Formula; Symmetry; Method; Real relative permittivity (n² − k²) at 633 nm; Imaginary part of the dielectric function at 633 nm
In3Se; R-3m; r2SCAN+rVV10; -9.3; 26
Cu8Au3; C2/m; r2SCAN; -9.9; 9.3